DFT results

DFT-PBE gives the Rh-Mn compound RhMn [Pm-3m] (remark: not the ground state) a net magnetization of 0.00 μB/atom.

WC predicts that In3SbP2 [I-4m2] (-1% biaxial strain in the (110) plane) has a lowest optical-branch frequency at the BZ center (negative for an imaginary mode) of 35.68 cm-1.

DFT-PBEsol predicts that GeNbCSn [P3m1] has a mass per unit volume of 6.809 g/cm^3, an average nearest-neighbour interatomic distance of 2.261 Å, a unit cell dimension a of 3.338 Å, a c of 14.97 Å and an average distance from the Nb site to its first coordination shell of 2.509 Å.

LAK predicts that the platinum palladium germanide PtPdGe2 [Pmn2_1] (+2% uniaxial strain along [100]) has a density of states within about 0.2 eV of the Fermi energy of 0.260 states/eV per atom.

PBE+D3(BJ) predicts that TiWS2Se2 [P-6m2] has a mass per unit volume of 6.581 g/cm^3, an average nearest-neighbour interatomic distance of 2.477 Å, a unit cell dimension a of 3.271 Å, a c of 12.36 Å and a mean Ti-site bond distance (CN = 6) of 2.520 Å.

DFT-r2SCAN gives face-centered cubic hafnium metal a mass per unit volume of 13.30 g/cm^3, an average nearest-neighbour interatomic distance of 3.159 Å, a unit cell dimension a of 4.468 Å and a shortest Hf–X distance (X any atom) of 3.159 Å. Experiment gives Hf (P63/mmc) a density of 13.28 g/cm³ (298 K, from structural data).

DFT-PBE predicts that PdNiPt2Ge2Si2 [Pm] (+6.75% shear strain between [100] and [001]) has a calculated bandgap of 0.00 eV.

PW91 gives a sheet of ReSSe a density of states within about 0.2 eV of the Fermi energy of 0.752 states/eV per atom.

DFT-PBE predicts that B2 FeCo [Pm-3m] has a mass per unit volume of 8.275 g/cm^3, an average nearest-neighbour interatomic distance of 2.464 Å, a unit cell dimension a of 2.845 Å and a shortest Co–X distance (X any atom) of 2.464 Å. Experimentally, it has a density of 8.2 g/cm³ (wairauite) and a = 2.86 Å (wairauite).

PBE+D3(BJ) gives the thallium indium phosphide TlIn2P3 [P3m1] (+4.5% uniaxial strain along [1-100], other dimensions held) an E_strain of 16.40 meV per atom and a σ_uniaxial (tensile > 0) of 4.304 GPa.

DFT-PBEsol predicts that Zn4MgSe2Te3 [I-4m2] (on the lattice of MgCd4Se2Te3) has an average nearest-neighbour interatomic distance of 2.710 Å and a mean Zn-site bond distance (CN = 4) of 2.730 Å.

DFT-r2SCAN gives the Ag-Cu compound AgCu [P4/mmm] (+3% uniaxial strain along [001]) a density of states within about 0.2 eV of the Fermi energy of 0.265 states/eV per atom and a Fermi velocity averaged over the Fermi surface of 10.66 10⁵ m/s.